Computed values

1. thortveitite-type Sc$_{2}$Si$_{2}$O$_{7}$, (001) plane strained biaxially by -1.2%: DD-r²SCANH theoretical E$_{g}$ (direct) 8.310 eV
2. ZnPt$_{2}$Ag in I-4m2: DFT-r2SCAN E$_{f}$ -0.2 eV per atom